Calculated properties

Zr3TiO8 [Amm2] by PBE+U -> calculated bandgap 3.2 eV